MgAl2GeO6 (space group R3) by SevenNet-l3i5 (machine-learned potential) => lowest optical phonon at the zone centre (negative if imaginary) 230.8 cm⁻¹
AuGaS2 (space group I-42d) by PET-OMAD-S (machine-learned potential) => lowest optical phonon at the zone centre (negative if imaginary) -36.77 cm⁻¹
Ni3In2 (space group P-3m1) by PET-OMat-S (machine-learned potential) => lowest optical phonon at the zone centre (negative if imaginary) 101.2 cm⁻¹
LiTaIrAl (space group F-43m) by PET-OMat-S+D3(BJ) (machine-learned potential) => lowest optical phonon at the zone centre (negative if imaginary) 182.2 cm⁻¹
In6PAs2Sb3 (space group P1) by PET-MAD-S 1.6 (machine-learned potential) => lowest optical phonon at the zone centre (negative if imaginary) 34.19 cm⁻¹
Cd5HgS3Te3 (space group Cm) by Stillinger-Weber (force field) => lowest optical phonon at the zone centre (negative if imaginary) 49.94 cm⁻¹
ScZrP2 (space group R-3m) by N12 => lowest optical phonon at the zone centre (negative if imaginary) 189.6 cm⁻¹
C2H6Cl5TaS (space group Cmc2_1) by SevenNet-0+D3(BJ) (machine-learned potential) => lowest optical phonon at the zone centre (negative if imaginary) -34.71 cm⁻¹